First-principles data

[rev-vdW-DF2] adsorbed SiH3 on Mo(110) with preadsorbed O at 10.7 atoms/nm², 1.12 nm² cell (remark: the layer rearranges into a higher form than its reference, and a lower one may exist; an adsorbed state may be short-lived; the layer has a lower arrangement that the search missed): shortest Si–Mo bond length between adsorbate and surface = 2.51 angstrom, shortest H–Mo bond length between adsorbate and surface = 1.91 angstrom, longest Si–H bond in the adsorbed species = 1.80 angstrom
[rev-vdW-DF2] reaction (Cp)* → cyclo[CCHCHCHCH]* + H* on Al-terminated θ-CuAl2(001) (remark: not checked against measurements): reaction energy with each species adsorbed separately = 0.01 eV
[HSE06 on r2SCAN+rVV10 geometries] anatase-phase TiO2 with 1 Ti replaced by Ba and 2 O replaced by F in a cell of 16 formula units, lowest arrangement found, stress-free, space group P-4m2 (remark: not checked against measurements): calculated bandgap energy = 3.6 eV
[rev-vdW-DF2] Si(111), with one H on each top Si atom, ordered monolayer of the alkene C13H26 (Si-H* + R-CH=CH2 → Si-CH2CH2R*, R = undecyl) (remark: not checked against measurements; a small difference, which magnifies errors): differential reaction energy per molecule from 3.13 to 3.91 molecules/nm² (negative = favorable) = -2.4 eV, differential reaction energy per molecule from 3.91 to 5.21 molecules/nm² (negative = favorable) = 0.2 eV
[optB88-vdW//rev-vdW-DF2] reaction CH3CHCH2* + O* → CH2CHCH2* + OH* on the Cu(111) surface (remark: not checked against measurements): reaction energy with each species adsorbed separately = -0.18 eV
[DFT-r2SCAN] HfSi2(001) surface in Cmcm, C49 structure, axes c < a < b, 18.2 Å slab, relaxed in the 1×1 cell, cut between atomic planes 1.82 Å apart, with Hf and Si outermost on both sides, for the Si atom 0.20 Å below the outermost atom: atomic displacement along the outward surface normal from the bulk-truncated position = -0.06 angstrom, displacement parallel to the surface from the ideal bulk site = 0.03 angstrom, Bader effective charge Q = -0.59 e, closest Si–Si separation = 2.483 angstrom
[DFT-r2SCAN] amorphous In-Ga-Zn-O (In:Ga:Zn = 1:1:4), Ga atom (bonded to 4 O; 2.84 Å from the defect) at an O vacancy (charge +2; the missing O was bonded to 1 In, 1 Ga and 1 Zn; nearest metals In at 2.2 Å, Zn at 2.3 Å, Ga at 2.8 Å, Zn at 3.1 Å and Zn at 3.4 Å) (remark: such values missed their lab check; a learned potential made the glass): quadrupole interaction constant C_Q of the ⁷¹Ga nucleus = 24.6 MHz, electric-field-gradient (EFG) asymmetry η = 0.38
[PBE0-D3(BJ)] gas-phase reaction TeMe(NHtBu) → TeMe + NHtBu: Te-N bond distance to the departing ligand in the reactant complex = 2.027 angstrom, total Wiberg-Mayer bond order to the leaving ligand = 0.92, relaxed force constant (1/compliance constant) of the scissile bond = 238 N/m, Bader charge of the leaving ligand in the reactant = -0.42 e, electronic dissociation energy to unrelaxed fragments = 237 kJ mol⁻¹
[scalar-relativistic r2SCAN] an isolated pair of neutral O and Ir atoms, lowest electronic state found, classical scattering by the repulsive part of the potential, O striking Ir at rest, by laboratory energy (remark: not checked against measurements): nuclear contribution to the stopping cross section at 108 eV = 42.4 eV Å², nuclear contribution to the stopping cross section at 325 eV = 80.8 eV Å², nuclear contribution to the stopping cross section at 1083 eV = 145 eV Å², nuclear contribution to the stopping cross section at 3250 eV = 212 eV Å²
[DFT (LDA)] Ta-doped anatase TiO2 (4 Ta on Ti sites and 1 Ti vacancy per 12 formula units), lowest arrangement found, stress-free, space group P1, the ideal anatase cell's axes a ≤ b, single domain at 0 K and fixed strain (remark: the same calculation in r2SCAN+rVV10 missed its lab check): mean static dielectric constant ε0 = 42.7, static dielectric constant ε0 in the a direction = 56.0, total (electronic + ionic) dielectric constant along b = 50.7, static dielectric constant along c = 21.4
[DFT-HSE06] wurtzite ZnO in P63mc, S on O's site, neutral: on-site force constant of S along the softest direction = 13.1 eV/Å², intermediate principal value of the onsite force-constant tensor Φii of the sulfur atom = 13.6 eV/Å², on-site force constant of S along the stiffest direction = 13.6 eV/Å²
[DFT-HSE06] a Si dangling bond (backed by three N) with added O near the interface of SiO2 on Si3N4, 2.0 Å into the amorphous Si3N4 from interface 1 (remark: one site in one model; the defect moves or rebonds away from this site; this method missed its lab check): isotropic N-14 hyperfine coupling constant of the atom with the largest spin density, charge state 0 = 23.7 MHz